DFT results

Pd2CuZn (space group C2/m) was studied in HSE06, where its lowest ω_opt(Γ) (< 0 if imaginary) equals 110.8 cm⁻¹.
ThCdNAs (space group R-3m) (+1.5% uniaxial strain along [11-20], other dimensions held) was studied in r2SCAN, where its lowest ω_opt(Γ) (< 0 if imaginary) equals 59.44 cm⁻¹.
Within r2SCAN, AgBSe₂ (space group I4̄2d) is found to have a lowest ω_opt(Γ) (< 0 if imaginary) of 27.15 cm⁻¹, an orientationally averaged electronic relative permittivity ε_r,∞ of 8.070, a direction-averaged n(0) of 2.841 and an optical anisotropy Δn (n_e − n_o) of -0.133.
Ba₄PBiO (space group I4mm) was studied in PET-OMAD-S (machine-learned potential), where its lowest ω_opt(Γ) (< 0 if imaginary) equals 21.44 cm⁻¹.
hafnium diantimonide (space group P4/nmm) (+2.25% shear deformation between [110] and [001]) was studied in r2SCAN, where its lowest ω_opt(Γ) (< 0 if imaginary) equals 55.02 cm⁻¹.
Within PET-OMat-S (machine-learned potential), Mg₂GaSi (space group Amm2) is found to have a lowest ω_opt(Γ) (< 0 if imaginary) of 120.3 cm⁻¹.
Within PBEsol, Sc₃Bi₂S (space group Immm) is found to have a lowest ω_opt(Γ) (< 0 if imaginary) of 44.65 cm⁻¹.
Pb₃HgSeTe₃ (space group Amm2) was studied in PET-OMAD-S (machine-learned potential), where its lowest ω_opt(Γ) (< 0 if imaginary) equals 18.67 cm⁻¹.